Computed values

Crystal, Symmetry, Theory, Remark, Result
BaGa3Ge, I4mm, r²SCAN, -, "electrons per atom (filled shells, Ba 5p) 5.9; band centre from the Fermi level (filled shells, Ba 5p) -14.13 eV; electrons per atom (filled shells, Ga 4s) 1.2; band centre from the Fermi level (filled shells, Ga 4s) -6.44 eV; electrons per atom (filled shells, Ga 4p) 2.2; band centre from the Fermi level (filled shells, Ga 4p) -3.73 eV"
Cu₂ZnSnTe₂Se₂, No. 5, HSE06 + spin-orbit coupling, -, mean electron mass 0.12 m_e
LaPdGa₃Ge, No. 107, r²SCAN, -, bulk modulus 79 GPa
La₃RuI₃, No. 11, r2SCAN+rVV10, -, absorption of a small sphere in water (400 to 700 nm) 10 μm²/μm³; absorption of a small sphere in water (700 to 1350 nm) 8.1 μm²/μm³
Co₅Ga, No. 12, r²SCAN, -, elastic constant (C44) 141 GPa; elastic constant (C55) 68.0 GPa; elastic constant (C66) 136 GPa; elastic constant (C15) 49.6 GPa; elastic constant (C25) 2.4 GPa; elastic constant (C35) -54.4 GPa
TlSrAsS₄, No. 11, r2SCAN+rVV10 shifted to the HSE06 gap, -, refractive index at 589 nm (at 30° from a) 2.45; refractive index at 589 nm (along b) 2.46; refractive index at 589 nm (at 13° from c) 2.56
Rh3Zn2Ge, P-3m1, r²SCAN, -, nearest neighbours (Rh–Ge) 2.56 Å; nearest neighbours (Rh–Zn) 2.56 Å
Sr₂CaF₆, No. 71, HSE06, -, calculated band gap 9.07 eV
Fr2YbInI6, Fm-3m, r2SCAN+rVV10, -, nearest neighbours (Yb–I) 3.02 Å; nearest neighbours (In–I) 3.12 Å; nearest neighbours (Fr–I) 4.34 Å
Ag₂P₂O₇, No. 12, r²SCAN, -, volume 12.7 Å³/atom
Hf₂ZrInB, No. 123, r²SCAN, -, interband ε2 (0.5 eV) 0.65; interband ε2 (0.75 eV) 0.83; interband ε2 (1 eV) 3.0; interband ε2 (1.25 eV) 8.3; interband ε2 (1.5 eV) 12; interband ε2 (2 eV) 18
Mg₃RhPt₂, No. 123, r²SCAN, -, energy of formation -0.77 eV/atom
HgP₂, No. 96, r²SCAN, -, bulk modulus 64 GPa
Ba₅PtAg₂O, No. 36, r²SCAN, -, resistivity times mean free path along worst axis 60.1 ×10⁻¹⁶ Ω m²
Sc₅Rh₃, No. 193, r²SCAN, -, mean Bader basin volume (Sc) 12.8 Å³; mean Bader basin volume (Rh) 28.8 Å³
Sc₆C₂O, No. 12, r²SCAN, "metallic, and in good metals electrons carry most of the heat", bulk over shear modulus 1.64; longitudinal sound speed 7.10 km/s; transverse sound speed 4.11 km/s; mean sound speed 4.56 km/s; Debye temperature 531 K; minimum lattice thermal conductivity 1.3 W/(m K)
ZrCoZnIn, No. 216, r²SCAN, -, nearest neighbours (Co–In) 2.78 Å; nearest neighbours (Zr–Co) 2.78 Å; nearest neighbours (Zr–Zn) 2.78 Å
InCrSe3, Cmc21, r2SCAN+rVV10, -, shear modulus 19.3 GPa; Young's modulus 49.8 GPa; Poisson ratio 0.29; density 5.65 g/cm³; hydrostatic bulk modulus 34.0 GPa; universal anisotropy index 3.8
ThMn4Al8, I4/mmm, r²SCAN, "metallic, and in good metals electrons carry most of the heat", bulk over shear modulus 1.28; longitudinal sound speed 6.03 km/s; transverse sound speed 3.73 km/s; mean sound speed 4.12 km/s; Debye temperature 487 K; minimum lattice thermal conductivity 1.2 W/(m K)
Mg4HfPt5, P4/mmm, r²SCAN, -, width of hyperbolic range 0.00 eV; mean interband ε2 from 800 to 2500 nm 40
LaFe₄Cm₃O₁₂, No. 6, r2SCAN+U, -, energy above hull 3 meV/atom; density 9.00 g/cm³; net moment 7 μB per formula unit; formation energy with spin-orbit coupling -2.736 eV/atom
Ag₂ZnAlS₄, No. 82, r²SCAN, -, unscreened plasma energy of free electrons 1.84 eV; least unscreened plasma energy over polarisations 1.65 eV; lowest plasmon 16.24 eV; sunlight absorbed by an opaque piece 80 %; daylight through a 10 nm film 90 %; width of hyperbolic range 0.00 eV
Zr₄Co₃Rh, No. 6, r²SCAN, -, site moments (Rh) -0.07 μB
CsVO₂(SeO₃), No. 4, r2SCAN shifted to the HSE06 gap, -, refractive index at long wavelengths 1.83; electronic permittivity 3.36; refractive index at 589 nm 1.88; birefringence at long wavelengths 0.046; birefringence at 589 nm 0.049; Abbe number 26